Formula & Space group & Case & Functional & Remark & Result \\
\hline
W-Co-Ni compound W$_2$CoNi & Pmmm, no. 47 & - & DFT (LDA) & - & density of states within about 0.4 eV of the Fermi level 0.781 states/eV per atom \\
Mo-Ru compound MoRu & P-6m2, no. 187 & neutral missing molybdenum atom, under +1.6% of biaxial strain in the (0001) plane, 36-atom cell & DFT-PBE & - & density of states within about 0.4 eV of the Fermi level 1.046 states/eV per atom \\
Li$_2$Fe$_2$PAs & P4mm, no. 99 & neutral iron-on-arsenic antisite defect, 24-atom cell & DFT-PBE & - & density of states within about 0.4 eV of the Fermi level 0.620 states/eV per atom; spin polarisation near the Fermi level -13.35 %; net spin moment of the cell 6.537 μB; largest spin moment on one atom 2.552 μB \\
Y-In-Cu compound Y$_2$InCu & P4/mmm, no. 123 & neutral missing copper atom, 32-atom cell & r2SCAN+SOC & - & density of states within about 0.4 eV of the Fermi level 0.747 states/eV per atom \\
GeSiCSn & P6$_3$mc, no. 186 & aluminum-on-germanium substitution, 1 in 8 & vdW-DF-cx & - & density of states within about 0.4 eV of the Fermi level 0.103 states/eV per atom \\
NbWS$_3$Te & P3m1, no. 156 & neutral missing tungsten atom, under +0.8% of biaxial strain in the (0001) plane (on the ordered crystal's own axes), 24-atom cell & DFT-PBE & - & density of states within about 0.4 eV of the Fermi level 0.576 states/eV per atom \\
monoclinic Hf2NbO8W & Pm & - & r2SCAN+rVV10 & - & density of states within about 0.4 eV of the Fermi level 0.360 states/eV per atom \\
Mo3Sb7 & Im-3m & - & DFT-PBE & doubtful & density of states within about 0.4 eV of the Fermi level 0.720 states/eV per atom \\